Computed values

Formula; System; Functional; Remark; Result
antiparallel bilayer of CdI2-type ZnBr2 on ZrS2 in AbC CbA stacking; stacking listed bottom to top, anions in uppercase, layers strained to a common in-plane lattice constant; LDA; not checked against measurements; "total energy relative to the AbC AcB stacking 54.20 meV per unit cell; perpendicular distance between facing atomic planes of neighbouring layers 3.540 Å; Δφ (electrostatic potential in vacuum, above minus below) 165.5 mV"
a bilayer of ZrSSe (S-Zr-Se from the bottom) on SnS2 in AbC CbA stacking; sites lettered from the bottom, anions in capitals, strained to a common lattice; HSE06-D3(BJ) on r²SCAN+rVV10 geometries; "not checked against measurements; sensitive to the layer spacing, which this method didn't relax"; total energy relative to the AbC AcB stacking 98.46 meV per unit cell
bilayer of BiTeBr (Te-Bi-Br from the bottom) with its upper layer shifted 5/12 of the cell's long diagonal from AbC CbA stacking; sites lettered from the bottom, anions in capitals, AbC AcB is at 1/3; r²SCAN+rVV10; not checked against measurements; "total energy relative to the AbC AcB stacking 10.09 meV per unit cell; perpendicular distance between facing atomic planes of neighbouring layers 3.265 Å; Δφ (electrostatic potential in vacuum, above minus below) -1582.7 mV"
bilayer with PtSe2 below and SnSSe above, AbC BaC stacking, SnSSe layered Se-Sn-S from the bottom; stacking listed bottom to top, anions in uppercase, layers strained to a common in-plane lattice constant; LDA; not checked against measurements; "total energy relative to the AbC AcB stacking -1.34 meV per unit cell; perpendicular distance between facing atomic planes of neighbouring layers 2.864 Å; Δφ (electrostatic potential in vacuum, above minus below) -299.7 mV; in-plane rigid-layer mode frequency 15.8 cm-1; interlayer breathing frequency ωLB in the rigid-layer model 30.3 cm-1"
bilayer of ZrSSe (Se-Zr-S from the bottom) on ZrSSe (S-Zr-Se from the bottom) midway between AbC AcB and AbC BaC stacking; stacking written from the bottom layer up, anion sites capitalized; optB86b-vdW; "not checked against measurements; sensitive to the choice of valence shells"; "total energy relative to the AbC AcB stacking 13.84 meV per unit cell; perpendicular distance between facing atomic planes of neighbouring layers 3.167 Å"
AbC/CbA-stacked SnSSe over SnSe2 (Se, Sn and S planes from the bottom up); stacking listed bottom to top, anions in uppercase, layers strained to a common in-plane lattice constant; rev-vdW-DF2; "not checked against measurements; sensitive to the choice of valence shells"; "total energy relative to the AbC AcB stacking 102.42 meV per unit cell; perpendicular distance between facing atomic planes of neighbouring layers 3.805 Å"